First-principles data

the study of a defect in HSE06 (on r2SCAN+rVV10's structures) predicts that interstitial hydrogen in cubic Lu2MgTe4 in Fd-3m has a depth of the defect donor level from the conduction band edge (HSE06 hybrid functional) of 0.56 eV, a defect acceptor ionization energy E_A − E_V calculated with HSE06 of 0.80 eV and a deepest defect transition level measured from the nearer of the VBM and CBM (HSE06) of 0.56 eV.
the study of a defect in HSE06 (on r2SCAN's structures) predicts that interstitial hydrogen in enargite-type Cu3PS4 has a depth of the defect donor level from the conduction band edge (HSE06 hybrid functional) of 1.41 eV, a defect acceptor ionization energy E_A − E_V calculated with HSE06 of 0.83 eV and a deepest defect transition level measured from the nearer of the VBM and CBM (HSE06) of 0.83 eV.
the study of a defect in HSE06 (on r2SCAN+rVV10's structures) gives a missing fluorine atom in tetragonal Sr2TeF2 in I4/mmm a depth of the defect donor level from the conduction band edge (HSE06 hybrid functional) of 1.59 eV, a defect acceptor ionization energy E_A − E_V calculated with HSE06 of 2.93 eV and a deepest defect transition level measured from the nearer of the VBM and CBM (HSE06) of 1.58 eV.
the study of a defect in HSE06 (on r2SCAN's structures) predicts that interstitial H in BaCu2S2 in C2/m has a depth of the defect donor level from the conduction band edge (HSE06 hybrid functional) of 1.12 eV, a defect acceptor ionization energy E_A − E_V calculated with HSE06 of 0.56 eV and a deepest defect transition level measured from the nearer of the VBM and CBM (HSE06) of 0.56 eV.
the study of a defect in HSE06 (on r2SCAN+rVV10's structures) gives phosphorus incorporated on the sulfur sublattice in orthorhombic YAlS3 in Pnma a depth of the defect donor level from the conduction band edge (HSE06 hybrid functional) of 1.95 eV, a defect acceptor ionization energy E_A − E_V calculated with HSE06 of 1.25 eV and a deepest defect transition level measured from the nearer of the VBM and CBM (HSE06) of 1.25 eV.